With hybrid DFT (HSE06), we obtain for PtK2TeSe (#12) a volume of 30.3 Å³/atom.
Calculations on NiAs-type SnIr(110) (10.4 Å film) with SOGGA yield a density of states within about 0.2 eV of the Fermi level of 0.431 states/eV per atom.
With hybrid DFT (HSE06), we obtain for W4MnCr7Ge2Si2 (Fmm2) (remark: doubtful: it includes the strain energy of another functional's geometry) an energy of mixing from W2Mn4GeSi and W2Cr4GeSi in the P4/mmm structure of -50.41 meV/atom.
Calculations on RhPtCu6 (P4/mmm) with DFT-PBEsol yield a density of states within about 0.4 eV of the Fermi level of 0.700 states/eV per atom.
With BEEF-vdW, we obtain for the Hg_In defect in weberite-type InAg2MgF7 (1 in 4) (remark: doubtful: it includes the strain energy of another functional's geometry) a substitution energy of 4.97 eV.
Calculations on a neutral P vacancy (4-fold site) in Y2Cu2P3 (P-1) (28-atom cell) with r²SCAN+SOC yield a density of states within about 0.4 eV of the Fermi level of 0.183 states/eV per atom.
With r²SCAN+rVV10, we obtain for the C_B defect (3-fold site) in Fe2CrMgB4 (#47) (1 in 16) (remark: doubtful: the run may have ended in a false, metastable or unconverged electronic or spin state) a density of states within about 0.4 eV of the Fermi level of 0.433 states/eV per atom, a spin polarisation near the Fermi level of -5.09 % and a net spin moment of the cell of 19.49 μB.
Calculations on Cd2SSe (I41/amd) with hybrid DFT (HSE06) yield a calculated widest gap near the Fermi level of 0.656 eV and a calculated gap between filled and empty levels of 0.656 eV.